First-principles data

monoclinic hafnium oxide in P2<sub>1</sub>/c, interstitial H next to a substitutional N impurity at the O site, charge -1, spin 1/2, on the O site with 3 Hf at a mean 2.08 Å, about C1 symmetry, nucleus: Hf with 7 O at 2.05 to 2.26 Å, 5.71 Å from the atom with the most spin | HSE06 (remark: this charge is never the stable one) | spin-up minus spin-down electron count in the atom's Voronoi cell 0.011 electrons | s-projected spin magnetization within the atom's PAW sphere 0.001 electrons | d contribution to the site's PAW-sphere spin magnetisation 0.010 electrons
silicon, interstitial Fe next to substitutional Ga, charge 0, spin 3/2, about C3v symmetry, nucleus: Si with 3 Si at 2.35 to 2.39 Å, 1 Ga at 2.44 Å and 1 Fe at 2.69 Å, 2.69 Å from the atom with the most spin, mean of 3 alike | HSE06 | spin-up minus spin-down electron count in the atom's Voronoi cell 0.015 electrons | s-projected spin magnetization within the atom's PAW sphere 0.003 electrons | integrated p spin density inside the atomic PAW sphere 0.005 electrons | d contribution to the site's PAW-sphere spin magnetisation 0.001 electrons
beta-Si3N4 in P63/m, Y on Si's site, charge -2, spin 1/2, about Cs symmetry, nucleus: Si with 4 N at 1.71 to 1.74 Å, 4.63 Å from the atom with the most spin | HSE06 (remark: this charge is never the stable one) | spin-up minus spin-down electron count in the atom's Voronoi cell 0.027 electrons | s-projected spin magnetization within the atom's PAW sphere 0.010 electrons | integrated p spin density inside the atomic PAW sphere 0.013 electrons | d contribution to the site's PAW-sphere spin magnetisation 0.002 electrons
4H-silicon carbide, substitutional B impurity at the C site, 4H polytype, charge +1, spin 1, on the quasi-cubic site of C, about Cs symmetry, nucleus: Si with 4 C at 1.88 to 1.90 Å, 3.21 Å from the atom with the most spin | PBEsol on HSE06 geometries (remark: the ground state is unsure) | spin-up minus spin-down electron count in the atom's Voronoi cell 0.009 electrons
alpha-quartz silica in P3<sub>2</sub>21, interstitial Cu next to a substitutional N impurity at the O site, charge +1, spin 1/2, about C1 symmetry, nucleus: Si with 3 O at 1.60 to 1.64 Å and 1 N at 1.68 Å, 2.77 Å from the atom with the most spin, mean of 2 alike | PBEsol on HSE06 geometries | spin-up minus spin-down electron count in the atom's Voronoi cell 0.005 electrons